First-principles data

| Compound | Space group | Method | Result |
|---|---|---|---|
| Ba2(NO3)(OH)3 | P-62m | DFT (r2SCAN) | mean Bader basin volume (Ba) 23.4 Å³; mean Bader basin volume (N) 6.2 Å³; mean Bader basin volume (H) 3.2 Å³; mean Bader basin volume (O) 16.0 Å³ |
| Cu2FeGaO4 | P-3m1 | r2SCAN+U | mean Bader basin volume (Cu) 14.4 Å³; mean Bader basin volume (Fe) 7.5 Å³; mean Bader basin volume (Ga) 7.1 Å³; mean Bader basin volume (O) 11.4 Å³ |
| Mg3Hf2In3 | Pmmm | DFT (r2SCAN) | mean Bader basin volume (Mg) 7.1 Å³; mean Bader basin volume (Hf) 26.5 Å³; mean Bader basin volume (In) 31.3 Å³ |
| HfFeH3 | Cmcm | DFT (r2SCAN) | mean Bader basin volume (Hf) 12.1 Å³; mean Bader basin volume (Fe) 12.4 Å³; mean Bader basin volume (H) 4.8 Å³ |
| Y2RhPtAl4 | Amm2 | DFT (r2SCAN) | mean Bader basin volume (Y) 15.9 Å³; mean Bader basin volume (Rh) 33.5 Å³; mean Bader basin volume (Pt) 35.9 Å³; mean Bader basin volume (Al) 12.7 Å³ |
| ordered Sr3As0.5P1.5 | P21/c | r2SCAN+rVV10 | mean Bader basin volume (Sr) 22.9 Å³; mean Bader basin volume (As) 49.3 Å³; mean Bader basin volume (P) 49.6 Å³ |
| CaMnCmTiO6 | Pc | r2SCAN+U | mean Bader basin volume (Ca) 11.4 Å³; mean Bader basin volume (Mn) 7.6 Å³; mean Bader basin volume (Cm) 16.1 Å³; mean Bader basin volume (Ti) 6.7 Å³; mean Bader basin volume (O) 12.2 Å³ |
| Hf5Ga3 | P63/mcm | DFT (r2SCAN) | mean Bader basin volume (Hf) 17.3 Å³; mean Bader basin volume (Ga) 23.2 Å³ |
| BaTe3O8 | C2/c | DFT (r2SCAN) | mean Bader basin volume (Ba) 24.3 Å³; mean Bader basin volume (Te) 15.6 Å³; mean Bader basin volume (O) 15.0 Å³ |
| Au5In2Ga | P1 | DFT (r2SCAN) | mean Bader basin volume (Au) 21.5 Å³; mean Bader basin volume (In) 17.5 Å³; mean Bader basin volume (Ga) 14.2 Å³ |
| BaAl4S7 | Pmn21 | DFT (r2SCAN) | mean Bader basin volume (Ba) 29.4 Å³; mean Bader basin volume (Al) 5.1 Å³; mean Bader basin volume (S) 32.3 Å³ |
| Rb2PbCl4F2 | C2/m | r2SCAN+rVV10 | mean Bader basin volume (Rb) 26.8 Å³; mean Bader basin volume (Pb) 15.0 Å³; mean Bader basin volume (Cl) 30.6 Å³; mean Bader basin volume (F) 17.6 Å³ |
| Mn2GaS4 | Fd-3m | DFT (r2SCAN) | mean Bader basin volume (Mn) 10.5 Å³; mean Bader basin volume (Ga) 13.1 Å³; mean Bader basin volume (S) 24.8 Å³ |
| Fr2MgH4 | I4/mmm | DFT (r2SCAN) | mean Bader basin volume (Fr) 40.7 Å³; mean Bader basin volume (Mg) 6.5 Å³; mean Bader basin volume (H) 14.0 Å³ |
| BaTeS3 | Pnma | r2SCAN+rVV10 | mean Bader basin volume (Ba) 27.7 Å³; mean Bader basin volume (Te) 22.2 Å³; mean Bader basin volume (S) 30.4 Å³ |
| Ba2Y2Zn8O13 | Cm | DFT (r2SCAN) | mean Bader basin volume (Ba) 24.7 Å³; mean Bader basin volume (Y) 13.4 Å³; mean Bader basin volume (Zn) 11.3 Å³; mean Bader basin volume (O) 14.5 Å³ |
| Mg2Zn3Ga3 | Pmmm | DFT (r2SCAN) | mean Bader basin volume (Mg) 6.0 Å³; mean Bader basin volume (Zn) 18.7 Å³; mean Bader basin volume (Ga) 21.6 Å³ |
| K2Zn2MnTe4 | C2/m | r2SCAN+rVV10 | mean Bader basin volume (K) 22.4 Å³; mean Bader basin volume (Zn) 15.8 Å³; mean Bader basin volume (Mn) 14.9 Å³; mean Bader basin volume (Te) 44.3 Å³ |
| V3WCr4 | P4/mmm | DFT (r2SCAN) | mean Bader basin volume (V) 11.3 Å³; mean Bader basin volume (W) 16.8 Å³; mean Bader basin volume (Cr) 13.1 Å³ |
| Y2RuGaC | P4/mmm | DFT (r2SCAN) | mean Bader basin volume (Y) 15.4 Å³; mean Bader basin volume (Ru) 23.2 Å³; mean Bader basin volume (Ga) 28.2 Å³; mean Bader basin volume (C) 12.6 Å³ |
| Rb2HfSi2O7 | P21/m | DFT (r2SCAN) | mean Bader basin volume (Rb) 23.8 Å³; mean Bader basin volume (Hf) 9.9 Å³; mean Bader basin volume (Si) 2.8 Å³; mean Bader basin volume (O) 15.9 Å³ |
| MnNi6As | P4/mmm | DFT (r2SCAN) | mean Bader basin volume (Mn) 10.0 Å³; mean Bader basin volume (Ni) 10.9 Å³; mean Bader basin volume (As) 14.1 Å³ |
| Y2RhSbO7 | Imma | DFT (r2SCAN) | mean Bader basin volume (Y) 12.2 Å³; mean Bader basin volume (Rh) 12.6 Å³; mean Bader basin volume (Sb) 9.1 Å³; mean Bader basin volume (O) 12.6 Å³ |
| CrPaO5 | C2 | DFT (r2SCAN) | mean Bader basin volume (Cr) 6.4 Å³; mean Bader basin volume (Pa) 15.4 Å³; mean Bader basin volume (O) 13.5 Å³ |